| Formula | Symmetry | Theory | Calculated bandgap [eV] |
|---|---|---|---|
| Ca6Se4S | C2 | SCAN0 | 1.74 |
| Sc₂Zn₂Sn | Cmmm | HSE03 | 0.00 |